DFT results

Within r²SCAN, an interfacial N dangling bond backed by two Si and one Ga, with F added, in Si3N4 on the polar faces of GaN (Ga-face (0001) GaN/a-Si3N4 interface 1, 1.4 Å into the Si3N4) (remark: one site in one model; the site was built around H, so may be tight; a lower structure may be missing; not checked against measurements) is found to have a passivation reaction energy E_r (products minus reactants) using F2 molecules as the reference, with the Fermi level halfway between the GaN band edges of -0.42 eV and a passivation energy ΔE_pass with HF as precursor and 1/2 H2 as by-product (negative = exothermic), E_F at midgap of GaN of 2.40 eV.
Within HISS, a (V_O + 2F) defect near the interface of orthorhombic Hf0.5Zr0.5O2(100) on an amorphous Al2O3 layer (0.0 Å into the a-Al2O3 from interface 1) (remark: one site in one model; a lower structure may be missing; not checked against measurements) is found to have a passivation energy E_pass (F2-molecule reference, negative = exothermic) at midgap Fermi level of orthorhombic Hf0.5Zr0.5O2 of -7.02 eV and a passivation reaction energy (negative if exothermic) from 2 HF, releasing H2 (Fermi level at mid-gap of orthorhombic Hf0.5Zr0.5O2) of -0.94 eV.
Within r²SCAN, a regular Ge-Ge bond decorated with 2 F near the Ge(001)/GeO2 interface (depth in Ge = 1.1 Å, relative to interface 1) (remark: one site in one model; not checked against measurements) is found to have an E(products) − E(reactants) for passivation by atom exchange with molecular F2, with ε_F at germanium midgap of -6.42 eV and a passivation reaction energy (negative if exothermic) from 2 HF, releasing H2 (Fermi level at mid-gap of Ge) of -0.78 eV.
V_O with added F near the a-ZrO2/a-Al2O3 interface (0.1 Å into the a-Al2O3 from interface 1) was studied in r²SCAN (remark: one site in one model; the defect moves or rebonds away from this site; a lower structure may be missing; includes a wider rearrangement of the stack; not checked against measurements), where its reaction energy for defect passivation using F2 molecules as source or sink of atoms, Fermi level at the middle of the amorphous ZrO2 band gap (exothermic negative) equals -3.33 eV and its reaction energy of passivation by HF with release of 1/2 H2, Fermi level at midgap of amorphous ZrO2 (negative = exothermic) equals -0.52 eV.
a regular Si-Si bond with added 2 F near the interface of SiO2 on relaxed Si0.5Ge0.5(001) (located in Si0.5Ge0.5, interface 2 at a distance of 0.7 Å) was studied in HISS (remark: one site in one model; not checked against measurements), where its passivation reaction energy E_r (products minus reactants) using F2 molecules as the reference, with the Fermi level halfway between the Si0.5Ge0.5 band edges equals -8.07 eV and its passivation reaction energy (negative if exothermic) from 2 HF, releasing H2 (Fermi level at mid-gap of Si0.5Ge0.5) equals -1.98 eV.
the V_PF complex close to the In0.5Ga0.5As(pseudomorphic)/InP(001) interface (located in InP, interface 1 at a distance of 2.3 Å) was studied in r²SCAN (remark: one site in one model; includes a wider rearrangement of the stack; not checked against measurements), where its passivation reaction energy E_r (products minus reactants) using F2 molecules as the reference, with the Fermi level halfway between the In0.5Ga0.5As band edges equals -4.13 eV and its passivation energy ΔE_pass with HF as precursor and 1/2 H2 as by-product (negative = exothermic), E_F at midgap of In0.5Ga0.5As equals -1.31 eV.
Within HISS, oxygen vacancy with 2 incorporated fluorine atoms near the interface of monoclinic HfO2(001) on amorphous SiO2 (2.5 Å inside the m-HfO2 layer, measured from interface 1) (remark: one site in one model; not checked against measurements) is found to have a passivation reaction energy (negative if exothermic) exchanging atoms with F2 molecules (Fermi level at mid-gap of monoclinic HfO2) of -8.34 eV and a passivation reaction energy (negative if exothermic) from 2 HF, releasing H2 (Fermi level at mid-gap of monoclinic HfO2) of -2.26 eV.
Within r²SCAN, V_O with added F near the a-La2O3/a-SiO2 interface (2.4 Å into the a-La2O3 from interface 1) (remark: one site in one model; a lower structure may be missing; not checked against measurements) is found to have a reaction energy for defect passivation using F2 molecules as source or sink of atoms, Fermi level at the middle of the amorphous La2O3 band gap (exothermic negative) of -5.64 eV and a reaction energy of passivation by HF with release of 1/2 H2, Fermi level at midgap of amorphous La2O3 (negative = exothermic) of -2.82 eV.